Calculated properties

Compound, Space group, Case, Functional, Result
Ge1 Zr2, -, "(100) slab, around 8 angstroms thick, outermost germanium swapped out for silicon", DFT-PBEsol, mean density of states in a window of roughly ±0.2 eV centred on EF 1.198 states/eV per atom
Ga4 Sc1 Ti2(1 0 1), "I4/mmm, tetragonal", film thickness 4.2 Å, DFT-PBEsol, mean density of states in a window of roughly ±0.2 eV centred on EF 1.698 states/eV per atom
Ag5 Au6 Ge1(0 0 1), "Immm, orthorhombic", film thickness 18.3 Å, DFT-r2SCAN, mean density of states in a window of roughly ±0.2 eV centred on EF 0.287 states/eV per atom
O2 Pa1(1 1 0), "Fm-3m, cubic", film thickness 9.5 Å, r2SCAN+SOC, mean density of states in a window of roughly ±0.2 eV centred on EF 1.121 states/eV per atom
Fe1 N2(0 1 0), "Pnnm, orthorhombic", film thickness 4.6 Å, DFT-r2SCAN, mean density of states in a window of roughly ±0.2 eV centred on EF 0.343 states/eV per atom; electron spin polarization in an energy window around EF 45.80 %; largest local spin magnetic moment μ_spin 1.784 Bohr magnetons
Ag1 Cu6(11-20), "R-3, rhombohedral", film thickness 6.8 Å, DFT-PBEsol, mean density of states in a window of roughly ±0.2 eV centred on EF 0.349 states/eV per atom
Ca1 Ga2 Ru1(11-20), "R-3m, rhombohedral", film thickness 4.2 Å, DFT-PBEsol, mean density of states in a window of roughly ±0.2 eV centred on EF 0.740 states/eV per atom
Al1 C1 Nb1(1 1 0), "P4/nmm, tetragonal", film thickness 8.9 Å, DFT-HSE06, mean density of states in a window of roughly ±0.2 eV centred on EF 0.419 states/eV per atom
O1 Sc2 Zr1(1 0 0), "Cmmm, orthorhombic", film thickness 9.5 Å, DFT-r2SCAN, mean density of states in a window of roughly ±0.2 eV centred on EF 0.948 states/eV per atom
P5 Sb1(0 0 1), "P2_1/m, monoclinic", film thickness 16.3 Å, SG4, mean density of states in a window of roughly ±0.2 eV centred on EF 0.080 states/eV per atom
Ag4 Au1 Zn4(1 1 0), "I4/mmm, tetragonal", film thickness 18.6 Å, AM05, mean density of states in a window of roughly ±0.2 eV centred on EF 0.288 states/eV per atom
Ni5 Si2(0 1 0), "Cccm, orthorhombic", film thickness 11.0 Å, DFT (LDA), mean density of states in a window of roughly ±0.2 eV centred on EF 0.689 states/eV per atom
ZrTiPd, P4/nmm, "(001) surface, 10.5 Å film", DFT-r2SCAN, mean density of states in a window of roughly ±0.2 eV centred on EF 1.834 states/eV per atom
Lu1 Po1(1 1 0), "Fm-3m, cubic", film thickness 10.9 Å, DFT-r2SCAN, mean density of states in a window of roughly ±0.2 eV centred on EF 0.885 states/eV per atom
SnSb3Te6, Cm, "sheet, 1 layer", DFT (LDA), mean density of states in a window of roughly ±0.2 eV centred on EF 0.391 states/eV per atom
Co1 Rh4 V4, "I4/mmm, tetragonal", -, r2SCAN+rVV10, mean density of states in a window of roughly ±0.2 eV centred on EF 0.940 states/eV per atom